DFT results

Crystal	System	Theory	Remark	Nearest-neighbour Zn–O distance, charge state +1 [Å]	Δr(Zn) from the lattice site, q = +1 [Å]
normal spinel MgAl2O4	Zn on the Mg site (ZnMg)	r2SCAN	this charge state isn't settled	1.91	0.04